Cu₂O(100) model of the Cu native oxide, with 5.6 bridging OH sites per nm², reaction Mo(MeCp)(CO)2(NO) → Mo(CO)2(NO)* + MeCp* (Mo(MeCp)(CO)2(NO) = dicarbonyl(methylcyclopentadienyl)(nitrosyl)molybdenum), slab cell with a surface area of 1.43 nm² by rev-vdW-DF2//r2SCAN+rVV10 (remark: not checked against measurements) => E(adsorbed products) − E(separated reactants), with the surface annealed 0.97 eV
amorphous HfO₂ film surface with an areal OH density of 6.7/nm², reaction O-H* + Hf(NMe2)4 → O-Hf(NMe2)3* + HNMe2 (Hf(NMe2)4 = tetrakis(dimethylamido)hafnium) at a full inhibitor layer of butylphosphonic acid (bound by BuPO3H2 + OH* → PC4H10O3* + H2O; 3.3 per nm²), less one molecule per cell,, slab cell with a surface area of 1.19 nm² by r2SCAN+rVV10 (remark: not checked against measurements; one patch of a glass that a learned potential made; other bonds change too) => reaction energy before product desorption, relative to the separated reactants -2.85 eV, reaction energy from the separated reactants to the separated products -2.60 eV
a-Al₂O₃, reaction Al-O + HBr → Al-Br + H-O of one molecule with one Al-O bond, one representative bond, d(Al–O) = 1.79 Å, forming ∠Al–O–Al = 125° and 134°, attacked Al bound to 4 O, leaving O to 3 Al by rev-vdW-DF2 on r2SCAN+rVV10 geometries (remark: the same calculation in r2SCAN+rVV10 missed its lab check on reaction energies; a learned potential made the glass; other bonds change too; the search is unsure in glasses with a metal; the molecule falls apart with no barrier) => reaction energy ΔE referenced to the isolated molecule and the bare glass, negative if favorable 3.40 eV
SiN:H (Si-rich, amorphous, H content 13 at.%, model Si₅₂N₅₆H₁₆), reaction Si-H + H2O → Si-OH + H2 of one molecule with one Si-H bond, site-averaged over 3 representative bonds by rev-vdW-DF2 on r2SCAN+rVV10 geometries (remark: the same calculation in r2SCAN+rVV10 missed its lab check on reaction energies; the glass is a bond-switching model) => reaction energy E_rxn (w.r.t. the isolated molecule and bare glass, by-product outgassed, negative if downhill) -0.97 eV
bare Mo(110), reaction FC6H4NH2 → C6H5FN* + H* (by N-H scission), 1.12 nm² cell by r2SCAN+rVV10 (remark: not checked against measurements) => E(adsorbed products) − E(separated reactants), with the surface annealed -3.88 eV
reaction TiF* → Ti* + F* on Si-terminated C54-TiSi2(111) precovered with 8.8 Si per nm², lateral cell area: 1.36 nm² by rev-vdW-DF2 (remark: this method puts whole depositions too far uphill) => ΔE_rxn (species adsorbed separately) 0.71 eV
dissociation of adsorbed H₂O into adsorbed OH and H on O-precovered Rh(111) (7.9 O atoms per nm²), lateral cell area: 1.01 nm² by optB88-vdW//rev-vdW-DF2 (remark: not checked against measurements; the layer rearranges into a higher form than its reference, and a lower one may exist; the search may have missed a lower arrangement of the layer) => ΔE_rxn (species adsorbed separately) 1.08 eV
decomposition of surface-bound CH₃C(O)CC(CH)O to surface-bound CH₂C(O)CC(CH)O and hydrogen adatom on Ir(211) by rev-vdW-DF2 (remark: not checked against measurements) => ΔE_rxn (species adsorbed separately) -0.44 eV